DFT results

According to RPBE on rescaled r2SCAN geometries, cleavage through a sheet of interstitial B in the (111) plane of Al (Fm-3m) (3.63 B per nm² or 1 per 4 primitive cells of the plane, neutral cell, cut between atomic planes 2.30 Å apart) (remark: not checked against measurements) has a rigid ΔW_sep per B atom (doped minus pure crystal) of 0.87 eV, a σ_max of the rigid traction–separation curve (estimated at the r²SCAN peak position) of 14.1 GPa and a relative change in peak traction compared with the pure crystal, estimated at the r2SCAN peak opening of 30.2 %.